Computed values

Q: What does HSE give for a scandium atom occupying a zirconium lattice site (Sc_Zr) in m-zirconium oxide (net spin 2 μB at charge +1 and 1 μB at charge 0, in a metastable form at charge 0) (remark: the same atoms are lower as another defect; such energies were too low in their lab check)?
A: The vertical PL energy, conduction band electron captured by the defect at q = +1 is 3.70 eV.

Task: estimate the DD-r²SCAN result for a copper atom occupying an aluminum lattice site (Cu_Al) in rhombohedral perovskite lanthanum aluminum oxide (net spin 2 μB at charge 0 and 1 μB at charge -1) (remark: such values missed their lab check).
Answer: vertical PL energy, conduction band electron captured by the defect at q = 0 2.64 eV, vertical photoionisation energy for electron release from charge state -1 4.89 eV, Eem for hole capture at q = -1 (vertical, if radiative) 1.36 eV and E_abs for hole photoemission to the valence band from q = 0 (vertical) 3.60 eV

Task: estimate the DD-r²SCAN result for a magnesium substitutional (Mg_C) in diamond (carbon) (net spin 1 μB at charge -1 and 0 μB at charge -2) (remark: such values missed their lab check).
Answer: vertical PL energy, conduction band electron captured by the defect at q = -1 2.35 eV, vertical photoionisation energy for electron release from charge state -2 2.66 eV, Eem for hole capture at q = -2 (vertical, if radiative) 2.92 eV and E_abs for hole photoemission to the valence band from q = -1 (vertical) 3.24 eV

Q: What does DD-r²SCAN give for an iron atom occupying a silicon lattice site (Fe_Si) in beta-carborundum (net spin 2 μB at charge +2 and 1 μB at charge +1) (remark: the spin is unsure; such values missed their lab check)?
A: The vertical PL energy, conduction band electron captured by the defect at q = +2 is 2.04 eV, the vertical photoionisation energy for electron release from charge state +1 is 2.40 eV, the Eem for hole capture at q = +1 (vertical, if radiative) is 0.20 eV and the E_abs for hole photoemission to the valence band from q = +2 (vertical) is 0.56 eV.

Q: What does r²SCAN give for the complex formed by a gallium atom occupying an aluminum lattice site and an aluminum-site vacancy (Ga_Al–V_Al) in AlN (aluminium nitride) (net spin 3 μB at charge 0 and 2 μB at charge -1) (remark: such energies were too low in their lab check)?
A: The vertical PL energy, conduction band electron captured by the defect at q = 0 is 2.93 eV, the vertical photoionisation energy for electron release from charge state -1 is 3.92 eV, the Eem for hole capture at q = -1 (vertical, if radiative) is 0.99 eV and the E_abs for hole photoemission to the valence band from q = 0 (vertical) is 1.98 eV.

Q: What does DD-r²SCAN give for the complex formed by a silicon atom occupying a hafnium lattice site and a tungsten atom occupying a hafnium lattice site (Si_Hf–W_Hf) in monoclinic hafnium dioxide in P21/c (net spin 2 μB at charge 0 and 1 μB at charge -1, in a metastable form at charge -1) (remark: such values missed their lab check)?
A: The vertical PL energy, conduction band electron captured by the defect at q = 0 is 0.09 eV and the vertical photoionisation energy for electron release from charge state -1 is 2.06 eV.

Q: What does DD-r²SCAN give for an osmium atom occupying an indium lattice site (Os_In) in cubic indium sesquioxide (on the In site with 6 O neighbours at a mean 2.19 Å, net spin 2 μB at charge +3 and 3 μB at charge +2, in a metastable form at charge +2) (remark: the host also self-traps holes; such values missed their lab check)?
A: The Eem for hole capture at q = +2 (vertical, if radiative) is 0.25 eV and the E_abs for hole photoemission to the valence band from q = +3 (vertical) is 2.46 eV.

Q: What does HISS give for Mn on Mg's site in MgO in Fm-3m (net spin 3 μB at charge +2 and 4 μB at charge +1) (remark: such values missed their lab check)?
A: The vertical PL energy, conduction band electron captured by the defect at q = +2 is 4.13 eV, the vertical photoionisation energy for electron release from charge state +1 is 7.56 eV, the Eem for hole capture at q = +1 (vertical, if radiative) is 0.25 eV and the E_abs for hole photoemission to the valence band from q = +2 (vertical) is 3.68 eV.

Q: What does r²SCAN give for the complex formed by a germanium atom occupying a gallium lattice site and a lithium atom occupying a gallium lattice site (Ge_Ga–Li_Ga) in GaN (gallium mononitride) (net spin 1 μB at charge 0 and 0 μB at charge -1) (remark: such energies were too low in their lab check)?
A: The vertical PL energy, conduction band electron captured by the defect at q = 0 is 1.44 eV and the E_abs for hole photoemission to the valence band from q = 0 (vertical) is 0.93 eV.

Task: estimate the HISS result for Ti on Si's site next to interstitial H in beta-Si3N4 in P63/m (net spin 1 μB at charge 0 and 0 μB at charge -1, in a metastable form at charge -1) (remark: a lower electronic state was found; such values missed their lab check).
Answer: vertical PL energy, conduction band electron captured by the defect at q = 0 0.18 eV, vertical photoionisation energy for electron release from charge state -1 1.96 eV, Eem for hole capture at q = -1 (vertical, if radiative) 4.66 eV and E_abs for hole photoemission to the valence band from q = 0 (vertical) 6.44 eV

Task: estimate the HSE result for a magnesium atom occupying a boron lattice site (Mg_B) in cubic BN (boron nitride) in F-43m (net spin 2 μB at charge +1 and 1 μB at charge 0) (remark: such energies were too low in their lab check).
Answer: vertical PL energy, conduction band electron captured by the defect at q = +1 5.36 eV and E_abs for hole photoemission to the valence band from q = +1 (vertical) 0.43 eV

Q: What does HSE give for the complex formed by a lithium atom occupying a zinc lattice site and a nitrogen atom occupying an oxygen lattice site (Li_Zn–N_O) in monoclinic InGaZnO4 (indium gallium zinc oxide) in P2/m (with its cations ordered, on the O site with 2 Ga + 2 Zn neighbours at a mean 2.03 Å, net spin 2 μB at charge +2 and 1 μB at charge +1, in a metastable form at charge +2) (remark: one charge is never the lowest (negative U); such energies were too low in their lab check)?
A: The vertical PL energy, conduction band electron captured by the defect at q = +2 is 0.59 eV and the E_abs for hole photoemission to the valence band from q = +2 (vertical) is 2.43 eV.

Task: estimate the DD-r²SCAN result for the complex formed by an oxygen-site vacancy and hydrogen at an interstitial site (V_O–H_i) in HfZrO4 (hafnium zirconate) in Pc (on the O site with 2 Hf + 1 Zr neighbours at a mean 2.11 Å, net spin 1 μB at charge +2 and 0 μB at charge +1, in a metastable form at charge +1) (remark: one charge is never the lowest (negative U); the pair isn't bound at some charges; such values missed their lab check).
Answer: vertical PL energy, conduction band electron captured by the defect at q = +2 0.92 eV and vertical photoionisation energy for electron release from charge state +1 2.79 eV

Q: What does HSE give for the complex formed by a carbon atom occupying an oxygen lattice site and hydrogen at an interstitial site (C_O–H_i) in monoclinic gallia (on the O site with 3 Ga neighbours at a mean 1.91 Å, net spin 1 μB at charge +2 and 0 μB at charge +1, in a metastable form at charge +1) (remark: it has rearranged away from the named sites; one charge is never the lowest (negative U); such energies were too low in their lab check)?
A: The vertical PL energy, conduction band electron captured by the defect at q = +2 is 0.32 eV and the vertical photoionisation energy for electron release from charge state +1 is 3.75 eV.

Task: estimate the DD-r²SCAN result for the complex formed by a boron substitutional and a selenium substitutional (B_Si–Se_Si) in Si (elemental silicon) (net spin 0 μB at charge +1 and 1 μB at charge 0) (remark: such values missed their lab check).
Answer: vertical PL energy, conduction band electron captured by the defect at q = +1 0.32 eV, vertical photoionisation energy for electron release from charge state 0 0.38 eV, Eem for hole capture at q = 0 (vertical, if radiative) 0.77 eV and E_abs for hole photoemission to the valence band from q = +1 (vertical) 0.83 eV

Task: estimate the DD-r²SCAN result for N on O's site in anatase TiO2 in I41/amd (net spin 1 μB at charge +2 and 0 μB at charge +1, in a metastable form at charge +1) (remark: one charge is never the lowest (negative U); it has rearranged away from the named sites; a lower electronic state was found; the host also self-traps holes; such values missed their lab check).
Answer: Eem for hole capture at q = +1 (vertical, if radiative) 1.66 eV

Task: estimate the r²SCAN result for a cobalt atom occupying a lanthanum lattice site (Co_La) in hexagonal lanthanum(III) oxide in P-3m1 (net spin 3 μB at charge -1 and 2 μB at charge -2, in a metastable form at charge -1) (remark: it has rearranged away from the named sites; such energies were too low in their lab check).
Answer: vertical PL energy, conduction band electron captured by the defect at q = -1 0.58 eV and vertical photoionisation energy for electron release from charge state -2 2.58 eV

Q: What does DD-r²SCAN give for the complex formed by a phosphorus atom occupying a silicon lattice site and hydrogen at an interstitial site (P_Si–H_i) in quartz (silicon(IV) oxide) in P3221 (net spin 1 μB at charge -1 and 0 μB at charge -2, in a metastable form at charge -1) (remark: one charge is never the lowest (negative U); the pair isn't bound at some charges; such values missed their lab check)?
A: The vertical PL energy, conduction band electron captured by the defect at q = -1 is 1.82 eV, the vertical photoionisation energy for electron release from charge state -2 is 5.61 eV, the Eem for hole capture at q = -2 (vertical, if radiative) is 4.97 eV and the E_abs for hole photoemission to the valence band from q = -1 (vertical) is 8.76 eV.

Task: estimate the DD-r²SCAN result for a germanium atom occupying an aluminum lattice site (Ge_Al) in corundum (aluminium oxide) (net spin 1 μB at charge 0 and 0 μB at charge -1) (remark: one charge is never the lowest (negative U); such values missed their lab check).
Answer: vertical PL energy, conduction band electron captured by the defect at q = 0 1.79 eV, vertical photoionisation energy for electron release from charge state -1 5.50 eV, Eem for hole capture at q = -1 (vertical, if radiative) 4.65 eV and E_abs for hole photoemission to the valence band from q = 0 (vertical) 8.36 eV

Task: estimate the HISS result for a magnesium atom occupying a copper lattice site (Mg_Cu) in cubic Cu2O (dicopper oxide) in Pn-3m (net spin 1 μB at charge 0 and 0 μB at charge -1, in a metastable form at charge 0) (remark: such values missed their lab check).
Answer: vertical PL energy, conduction band electron captured by the defect at q = 0 0.44 eV, vertical photoionisation energy for electron release from charge state -1 0.97 eV, Eem for hole capture at q = -1 (vertical, if radiative) 1.89 eV and E_abs for hole photoemission to the valence band from q = 0 (vertical) 2.41 eV

Task: estimate the DD-r²SCAN result for a nitrogen atom occupying an oxygen lattice site (N_O) in zircon-type hafnium(IV) silicate (net spin 1 μB at charge +4 and 2 μB at charge +3) (remark: it has rearranged away from the named sites; the same atoms are lower as another defect; one charge is never the lowest (negative U); the spin is unsure; such values missed their lab check).
Answer: vertical PL energy, conduction band electron captured by the defect at q = +4 4.58 eV and E_abs for hole photoemission to the valence band from q = +4 (vertical) 4.01 eV

Q: What does HISS give for Sb on Ga's site in zinc-blende GaP in F-43m (net spin 0 μB at charge +2 and 1 μB at charge +1) (remark: such values missed their lab check)?
A: The vertical PL energy, conduction band electron captured by the defect at q = +2 is 0.90 eV, the vertical photoionisation energy for electron release from charge state +1 is 1.51 eV, the Eem for hole capture at q = +1 (vertical, if radiative) is 1.03 eV and the E_abs for hole photoemission to the valence band from q = +2 (vertical) is 1.65 eV.

Task: estimate the DD-r²SCAN result for La on Ca's site in CaF2 in Fm-3m (net spin 0 μB at charge +1 and 1 μB at charge 0) (remark: such values missed their lab check).
Answer: vertical PL energy, conduction band electron captured by the defect at q = +1 0.26 eV, vertical photoionisation energy for electron release from charge state 0 3.53 eV, Eem for hole capture at q = 0 (vertical, if radiative) 9.23 eV and E_abs for hole photoemission to the valence band from q = +1 (vertical) 12.51 eV

Q: What does r²SCAN give for an yttrium atom occupying a germanium lattice site (Y_Ge) in alpha-quartz germanium oxide in P3121 (net spin 2 μB at charge +1 and 1 μB at charge 0) (remark: it has rearranged away from the named sites; the same atoms are lower as another defect; the spin is unsure; such energies were too low in their lab check)?
A: The vertical PL energy, conduction band electron captured by the defect at q = +1 is 2.61 eV and the E_abs for hole photoemission to the valence band from q = +1 (vertical) is 1.61 eV.

Q: What does DD-r²SCAN give for Zn on Ti's site in tetragonal SrTiO3 in I4/mcm (net spin 1 μB at charge -1 and 0 μB at charge -2) (remark: one charge is never the lowest (negative U); depends on the cell's size; may include a distortion of the host itself; such values missed their lab check)?
A: The vertical PL energy, conduction band electron captured by the defect at q = -1 is 1.81 eV and the E_abs for hole photoemission to the valence band from q = -1 (vertical) is 1.94 eV.

Task: estimate the HISS result for a selenium-site vacancy (V_Se) in ZnSe (zinc monoselenide) (net spin 1 μB at charge +1 and 0 μB at charge 0) (remark: one charge is never the lowest (negative U); such values missed their lab check).
Answer: vertical PL energy, conduction band electron captured by the defect at q = +1 0.25 eV and E_abs for hole photoemission to the valence band from q = +1 (vertical) 2.61 eV

Task: estimate the r²SCAN result for a fluorine atom occupying an oxygen lattice site (F_O) in C-type yttrium(III) oxide (net spin 0 μB at charge +1 and 1 μB at charge 0) (remark: the host also self-traps holes; such energies were too low in their lab check).
Answer: Eem for hole capture at q = 0 (vertical, if radiative) 2.98 eV

Q: What does HISS give for the complex formed by a beryllium atom occupying a gallium lattice site and a gallium-site vacancy (Be_Ga–V_Ga) in GaAs (gallium monoarsenide) (net spin 3 μB at charge -1 and 2 μB at charge -2, in a metastable form at charge -1) (remark: the spin is unsure; the pair isn't bound at some charges; such values missed their lab check)?
A: The vertical PL energy, conduction band electron captured by the defect at q = -1 is 0.91 eV, the vertical photoionisation energy for electron release from charge state -2 is 1.39 eV, the Eem for hole capture at q = -2 (vertical, if radiative) is 0.33 eV and the E_abs for hole photoemission to the valence band from q = -1 (vertical) is 0.81 eV.

Task: estimate the DD-r²SCAN result for a cobalt atom occupying a tin lattice site (Co_Sn) in rutile tin(IV) oxide in P42/mnm (net spin 2 μB at charge +1 and 1 μB at charge 0) (remark: the spin is unsure; such values missed their lab check).
Answer: vertical PL energy, conduction band electron captured by the defect at q = +1 2.91 eV, vertical photoionisation energy for electron release from charge state 0 3.99 eV and E_abs for hole photoemission to the valence band from q = +1 (vertical) 1.08 eV